Calculated properties

HSE06 predicts that Zn2SnMg2Te5 [I-4m2] has a volume per atom of 33.9 Å³ per atom.
SevenNet-0 (machine-learned potential) predicts that HgMn5S4Se2 [P3m1] has a shear modulus (VRH average) of 4.99 GPa, an aggregate Young's modulus Y (VRH) of 14.50 GPa, an elastic stiffness constant C11 of 70.96 GPa, an elastic stiffness constant C12 of 45.39 GPa, an elastic stiffness constant C13 of 39.72 GPa and an elastic stiffness constant C33 of 70.34 GPa.
PBEsol gives FeB-type MnB [Pnma] a total magnetic moment per atom of 0.87 μ_B/atom. As measured, MnB (Pnma) has a saturation moment per atom of 0.96 μB.
PBEsol+U predicts that TiCaSeO6 [P312] has a theoretical minimum direct band gap of 2.304 eV.
MACE-MPA-0 (machine-learned potential) gives CrRh [Pm-3m] a heat of formation of 0.09 eV atom⁻¹.
PBEsol+DMFT gives Co7Al [Fm-3m] a theoretical electronic band gap of 0.00 eV.
PBEsol predicts that MgCd3Se4 [C2/m] (+3% uniaxial strain along [100]) has a theoretical electronic band gap of 0.00 eV.
revTPSS gives Zr2LaMg3 [P4/mmm] (remark: doubtful) a density of states within about 0.2 eV of the Fermi energy of 1.109 states/eV per atom.